[r2SCAN] ZnVN2 (Pna21), (001) surface: specific surface energy = 1.23 J/m^2
[r2SCAN] V2GeAs (P21/m), (20-1) surface: specific surface energy = 1.51 J/m^2
[r2SCAN] BRh(116) (I4_1md), another termination: specific surface energy = 1.95 J/m^2
[PBEsol] Fe4NbW(10-12) (P6_3mc): specific surface energy = 3.50 J/m^2
[r2SCAN+rVV10] Bi2InNaSe4(01-15) (R-3m): specific surface energy = 0.44 J/m^2
[r2SCAN] Br9Cs3Sb2(10-11) (P-3m1): specific surface energy = 0.10 J/m^2
[r2SCAN] Cu3O8TaTi2(20-1) (C2) (remark: may be polar): specific surface energy = 0.85 J/m^2
[r2SCAN] α-PbO2-type CaCl2(110): specific surface energy = 0.28 J/m^2
[r2SCAN] AgCs3I2(10-11) (P-3m1): specific surface energy = 0.16 J/m^2
[r2SCAN] Li2Hf2IrPtAlSn (I212121), (110) surface (remark: may be polar): specific surface energy = 1.80 J/m^2
[r2SCAN] AlBaO6SrTa(110) (F-43m): specific surface energy = 1.39 J/m^2
[r2SCAN] BaNi9(0001) (P-3): specific surface energy = 0.27 J/m^2
[PBEsol] Fe2Ge2Y(103) (I4/mmm): specific surface energy = 1.50 J/m^2
[r2SCAN] AuORb3(101) (Pnma): specific surface energy = 0.18 J/m^2
[r2SCAN] N4NiTh4(110) (I4/mmm), ISPIN = 1: specific surface energy = 1.27 J/m^2
[r2SCAN] Ba2Fe3Ge4Pd(001) (P4_2/mcm): specific surface energy = 0.77 J/m^2